Task: estimate the DFT (r2SCAN) result for glassy Ga26Ge25Se49 (at.%) (remark: a learned potential made the glass).
Answer: static dielectric constant 15.495

Q: What does r2SCAN with HSE06's shift give for amorphous Si52Al48 oxynitride with 20% N (remark: a learned potential made the glass)?
A: The calculated Tauc gap is 5.510 eV and the refractive index at 633 nm is 1.668.

Task: estimate the hybrid DFT (HSE06) result for the Yb_Y defect in glassy O60Y40 (average over sites) (remark: this method missed its lab check; a learned potential made the glass; only 3 of 6 sites gave a value).
Answer: vertical level above valence band (charge +1 to 0) 2.06 eV and vertical level below conduction band (charge +1 to 0) 3.25 eV

Task: estimate the a learned potential result for glassy Si0.61Mg0.29Ti0.1O1.02N0.46.
Answer: density 2.780 g/cm³, number density 80.274 atoms/nm³ and mean coordination of the cations 4.300